DFT results

Crystal	Space group	System	Functional	Remark	Result
amorphous hydrogenated silicon carbonitride (a-SiCN:H) containing 39 at.% hydrogen (Si36N22C28H54 model)	-	reaction Si-H + HBr → Si-Br + H2 of one molecule with one Si-H bond, site-averaged over 3 representative bonds	PBE0-D3(BJ) on r2SCAN+rVV10 geometries	the same calculation in r2SCAN+rVV10 missed its lab check on reaction energies; the glass is a bond-switching model	reaction energy (relative to the gas-phase molecule and pristine glass, by-product in the gas phase, negative if exothermic) -0.81 eV
N on O's site near the interface of amorphous Al2O3 on bixbyite In2O3(001)	-	2.5 Å into the bixbyite In2O3 from interface 1	r2SCAN	one site in one model; the same calculation in HSE06 missed its lab check	charge-transition level (+3/0) above the valence band edge of bixbyite In2O3 0.73 eV; charge-transition level (0/-1) above the valence band edge of bixbyite In2O3 1.16 eV
(10-10) surface of fluorinated wurtzite-type ZnO, 11.9 F atoms/nm²	-	ligand transfer F* + TiCl4 → Cl* + TiFCl3, which hands Cl to a top Zn atom (originally bonded to 4 F and 1 O), in-plane supercell area: 1.34 nm2	r2SCAN+rVV10	a ligand has nearly transferred in the adsorbed state; the surface is metastable, as it has a lower form	ΔZPE of adsorption before reaction 0.06 eV
La,Y-codoped polar orthorhombic (Pca2_1) Hf0.5Zr0.5O2 with La on 3.12% and Y on 3.12% of the cation sites and compensating vacancies on 1.56% of the O sites	-	stress-free, one Hf15Zr15LaYO63 SQS, monodomain, 1 = long axis, 3 = polarization direction with fluorite as the nonpolar reference	LDA	not checked against measurements	C44 87 GPa; C55 88 GPa; C66 121 GPa
InSb	F-43m	in tension along [110], other stresses relaxed	RPBE	the same calculation in r2SCAN missed its lab check	ideal tensile strength (first maximum of the true stress) 5.89 GPa
H_i defect in amorphous In-Ga-Sn oxide, cation ratio In:Ga:Sn = 4:1:1	-	155-atom supercell, sample 1, E_F at the CBM, referenced to ½H2	HISS	a learned potential made the glass; not checked against measurements	ΔE_f of the most stable configuration among the sites, q = +1 -1.12 eV; lowest formation energy over sites at charge -1, considering only hydride configurations at -1 0.83 eV; lowest formation energy over all sites for a hydroxyl next to two trapped electrons at charge -1 -0.42 eV
amorphous TiO2 with 4.1 OH per nm²	-	reaction C4H12NOSi* + H2O → C4H13NOSi + OH* at a full inhibitor layer of bis(dimethylamino)dimethylsilane (bound by SiMe2(NMe2)2 + H* → SiC4H12N* + C2H7N; 2.0 per nm²), 1.46 nm² cell, gas at 10 Pa	transition-state theory on HSE06-D3(BJ)//r2SCAN+rVV10	r2SCAN+rVV10 missed its lab check on layers' densities and losses; a higher saddle may lie on the way; one patch of a glass that a learned potential made	activation energy of the reaction from the adsorbed state, from the local Arrhenius slope at 250 °C 1.14 eV; log10 of the rate constant from the adsorbed state in s⁻¹ at 250 °C 1.2; log10(k_rev/s⁻¹) at 250 °C 4.0; lg of the reactive collision probability at the surface at 250 °C -10.2
gaseous MoCl3(PMe3)	-	name: trichloro(trimethylphosphine)molybdenum	ωB97M-V//ωB97X-D3(BJ)	a ground state's spin is unsure	energy of the relaxed cation relative to the cation at the neutral geometry -0.57 eV; energy change on structural relaxation of the anion after vertical electron attachment -1.05 eV